First-principles data

| Compound | Case | Theory | Remark | Result |
|---|---|---|---|---|
| clean Mo(110) | bis(ethylcyclopentadienyl)ruthenium adsorbed on a full inhibitor layer of acetylacetone (enol) (bound by Hacac → C5H7O2* + ½ H2; 3.3 per nm²), less one molecule per cell,, 1.54 nm² of surface per supercell | transition-state theory on r2SCAN+rVV10 | not checked against measurements; with estimated vibrations | Arrhenius activation energy of molecular desorption at 250 °C 0.74 eV; log10(A_des / s⁻¹) for molecular desorption at 250 °C 18.2; log10 of the rate coefficient for molecular desorption in s⁻¹ at 150 °C 9.4; log10 of the rate coefficient for molecular desorption in s⁻¹ at 250 °C 11.1; log10 of the rate coefficient for molecular desorption in s⁻¹ at 350 °C 12.2 |
| amorphous HfO2 with 6.7×10¹⁴ OH/cm² | bis(cyclopentadienyl)dimethylhafnium adsorbed on a full inhibitor layer of bis(dimethylamino)dimethylsilane (bound by SiMe2(NMe2)2 + H* → SiC4H12N* + C2H7N; 1.7 per nm²), 1.19 nm² of surface per supercell | transition-state theory on optB88-vdW//r2SCAN+rVV10 | not checked against measurements; one patch of a glass that a learned potential made; with estimated vibrations | Arrhenius activation energy of molecular desorption at 250 °C 0.71 eV; log10 of the rate coefficient for molecular desorption in s⁻¹ at 150 °C 9.4; log10 of the rate coefficient for molecular desorption in s⁻¹ at 250 °C 11.0; log10 of the rate coefficient for molecular desorption in s⁻¹ at 350 °C 12.1 |
| bare TiN(100) surface | bis(ethylcyclopentadienyl)ruthenium adsorbed on a full inhibitor layer of trimethoxy(propyl)silane (bound by Si(nPr)(OMe)3 → SiC5H13O2* + CH3O*; 1.7 per nm²), less one molecule per cell,, 1.78 nm² of surface per supercell | transition-state theory on optB88-vdW//r2SCAN+rVV10 | not checked against measurements; its electronic state is in doubt; with estimated vibrations | Arrhenius activation energy of molecular desorption at 250 °C 1.05 eV; log10 of the rate coefficient for molecular desorption in s⁻¹ at 150 °C 5.7; log10 of the rate coefficient for molecular desorption in s⁻¹ at 250 °C 8.1; log10 of the rate coefficient for molecular desorption in s⁻¹ at 350 °C 9.7 |
| hydroxylated m-ZrO2(-111) with 4.5 bridging OH/nm² | HfCl4 adsorbed on a full inhibitor layer of trimethoxy(propyl)silane (bound by Si(nPr)(OMe)3 + H* → SiC5H13O2* + CH4O; 2.3 per nm²), less one molecule per cell,, 1.33 nm² of surface per supercell | transition-state theory on HSE06-D3(BJ)//r2SCAN+rVV10 | not checked against measurements; with estimated vibrations | Arrhenius activation energy of molecular desorption at 250 °C 3.44 eV; log10 of the rate coefficient for molecular desorption in s⁻¹ at 150 °C -23.7; log10 of the rate coefficient for molecular desorption in s⁻¹ at 250 °C -15.9; log10 of the rate coefficient for molecular desorption in s⁻¹ at 350 °C -10.6 |
| clean Ru(0001) | tetrakis(tert-butoxo)hafnium adsorbed on a full inhibitor layer of pyridine (bound by pyridine → pyridine*; 2.5 per nm²), 1.57 nm² of surface per supercell | transition-state theory on optB88-vdW//r2SCAN+rVV10 | not checked against measurements; with estimated vibrations | Arrhenius activation energy of molecular desorption at 250 °C 1.29 eV; log10 of the rate coefficient for molecular desorption in s⁻¹ at 150 °C 5.5; log10 of the rate coefficient for molecular desorption in s⁻¹ at 250 °C 8.4; log10 of the rate coefficient for molecular desorption in s⁻¹ at 350 °C 10.4 |
| amorphous SiO2 with 4.1×10¹⁴ OH/cm² | tricarbonyl(cycloheptatriene)molybdenum adsorbed on a full inhibitor layer of acetic acid (bound by AcOH + OH* → C2H3O2* + H2O; 3.4 per nm²), less one molecule per cell,, 1.45 nm² of surface per supercell | transition-state theory on r2SCAN+rVV10 | not checked against measurements; one patch of a glass that a learned potential made; the slab has a lower form; with estimated vibrations | Arrhenius activation energy of molecular desorption at 250 °C 0.67 eV; log10(A_des / s⁻¹) for molecular desorption at 250 °C 17.9; log10 of the rate coefficient for molecular desorption in s⁻¹ at 150 °C 9.9; log10 of the rate coefficient for molecular desorption in s⁻¹ at 250 °C 11.5; log10 of the rate coefficient for molecular desorption in s⁻¹ at 350 °C 12.5 |
| amorphous Ta2O5 with 4.7 OH per nm² | bis(tert-butylimido)bis(dimethylamido)molybdenum adsorbed, 1.27 nm² cell | transition-state theory on optB88-vdW//r2SCAN+rVV10 | not checked against measurements; a lower, reacted state exists; crowded by its periodic images; one patch of a glass that a learned potential made; the slab has a lower form | Arrhenius activation energy of molecular desorption at 250 °C 1.95 eV; log10 of the rate coefficient for molecular desorption in s⁻¹ at 150 °C -1.4; log10 of the rate coefficient for molecular desorption in s⁻¹ at 250 °C 3.0; log10 of the rate coefficient for molecular desorption in s⁻¹ at 350 °C 6.0; log10 of the rate coefficient for molecular desorption in s⁻¹ at 450 °C 8.2 |
| amorphous Si3N4 with surface densities of 4.3 NH2 and 4.3 NH per nm² | (benzene)(1,3-cyclohexadiene)ruthenium adsorbed on a full inhibitor layer of acetic acid (bound by AcOH + NH2* → C2H3O2* + NH3; 4.3 per nm²), less one molecule per cell,, 1.16 nm² of surface per supercell | transition-state theory on rev-vdW-DF2//r2SCAN+rVV10 | not checked against measurements; one patch of a glass that a learned potential made; the slab has a lower form; with estimated vibrations | Arrhenius activation energy of molecular desorption at 250 °C 0.61 eV; log10 of the rate coefficient for molecular desorption in s⁻¹ at 150 °C 10.6; log10 of the rate coefficient for molecular desorption in s⁻¹ at 250 °C 12.0; log10 of the rate coefficient for molecular desorption in s⁻¹ at 350 °C 13.0 |